RPBE run on Ni-Al compound NiAl in Pm3̄m, cubic, tensile loading in the [221] direction, uniaxial stress state (remark: the same calculation in r2SCAN missed its lab check; in r2SCAN an instability sets in before the peak) finished: ideal strength in tension (first peak of the true stress vs. strain curve) = 19.6 GPa
CCSD(T)//ωB97X-D3(BJ) run on gas-phase dissociative electron attachment e⁻ + TeCl(NEt2) → Te(NEt2) + Cl⁻ (remark: not checked against measurements) finished: thermochemical reaction threshold ΔE(0 K) = -0.81 eV
PBEsol run on titanium silicide TiSi in Pnma, orthorhombic, randomly distributed O interstitials, 12.0 defects per 100 lattice sites (remark: a cell changed shape, which a film might not allow) finished: density of states at the Fermi level = 0.41 states/(eV atom)
r2SCAN ΔSCF on r2SCAN+rVV10 geometries run on AlN(0001) with 75% F coverage relative to the top-layer Al sites, C atom (bonded to 3 H and N; C-N 1.50 Å) of intact adsorbed HNMe2, coverage = 1.00/nm2 (remark: its lab check passed, but had no case like this; the slab has an unscreened polarization field; the slab's own field lowers the top's lines by roughly 0.55 eV against the substrate's; a bond of the surface opens) finished: C 1s core ionization energy (relative to the vacuum level of the surface with no adsorbate, calibrated using one experimental peak) = 291.05 eV
HSE06 on r2SCAN geometries run on amorphous In-Ga-O with In:Ga = 1:2, O atom (neighbours Ga at 1.83 Å (which has 4 O), Ga at 1.85 Å (4 O), In at 2.09 Å (6 O); 3.5 Å from the defect) at an O vacancy (charge +2; the missing O was bonded to 1 In and 2 Ga; nearest metals In at 2.4 Å, Ga at 2.5 Å, Ga at 2.6 Å, Ga at 2.8 Å and Ga at 3.2 Å) (remark: such values missed their lab check; a learned potential made the glass; includes a lasting rearrangement of the glass) finished: ¹⁷O C_Q = 5.47 MHz, asymmetry parameter of the nuclear quadrupole interaction = 0.27
r2SCAN run on diamond-cubic Ge in Fd3̄m, cubic, point defect S_Ge, at the measured lattice, charge +1, Td symmetry, atom: the defect's S, with 4 Ge as neighbours (remark: the cell may be too small) finished: Einstein frequency along the stiffest axis (all other atoms fixed) = 191 cm⁻¹, second-highest vibrational wavenumber from the single-atom partial Hessian (all other atoms frozen) = 190 cm⁻¹, Einstein-oscillator wavenumber ν̃_E for one atom vibrating along its axis of smallest force constant in an otherwise rigid lattice = 189 cm⁻¹, highest single-atom vibrational wavenumber in a 64-site cell with one k-point and all other atoms frozen = 190 cm⁻¹
optB86b-vdW on r2SCAN geometries run on Re in P63/mmc, Sn on Re's site (remark: not checked against measurements) finished: solution energy of Sn relative to bulk Sn = 1.41 eV
ωB97X-D3(BJ) run on transition state of the gas-phase reaction Ru(C2H5)Cp(CO)2 + Si(OH)(NH2)3 → Ru(OSi(NH2)3)Cp(CO)2 + C2H6, singlet path; second reactant: a molecular model of a silanol on nitride; surface modeled: silicon nitride (remark: another of the model's groups binds in the highest saddle, which may lie too low) finished: Mayer bond order of the forming H-C bond = 0.41
r2SCAN molecular dynamics run on reconstructed β-Si₃N₄(0001) surface, free of adsorbates, one impact of a neutral 25 eV Ar atom, incidence along the surface normal, lateral distance 0.67 Å to the N atom 0.5 Å below the top and 1.64 Å to the Si atom 0.9 Å below the top, slab temperature 0 K, at peak projectile force (remark: one trajectory, not a mean) finished: force F exerted on the projectile = 21.5 eV/Å, nearest-neighbour projectile–N separation dNN = 1.72 Å, projectile position along the inward surface normal, with the highest host atom as zero = -0.76 Å, projectile KE = 12.85 eV
r2SCAN run on Pt_Si + H near the SiO₂/Si(001) interface, located in Si, interface 1 at a distance of 3.6 Å (remark: one site in one model; shallow levels aren't counted) finished: stable charge state at the Si VBM = 1 e, charge state of lowest formation energy at the Si conduction band minimum = -1 e
r2SCAN run on amorphous Ga-Zn-O with Ga:Zn = 1:2, Ga atom (bonded to 4 O at 1.83 to 1.86 Å) (the 2nd highest in coupling of 3 such), undefected host, quenched structure no. 4 (remark: such values missed their lab check; a learned potential made the glass) finished: nuclear quadrupole coupling constant C_Q of ⁷¹Ga = 16.4 MHz, asymmetry parameter of the nuclear quadrupole interaction = 0.43
HSE06 on r2SCAN geometries run on gallium antimonide GaSb in F4̄3m, cubic, P substituting for Sb at the Ga core of a 90° Shockley partial, Burgers vector 1/6⟨112⟩, line along ⟨110⟩, glide plane (111), core structure: glide set, with the double-period reconstruction, one defect per 17.3 Å of line (remark: the same calculation in r2SCAN missed its lab check in Si; an electronic state is unsure) finished: binding energy to the dislocation in charge state 0 (positive = attractive) = 0.27 eV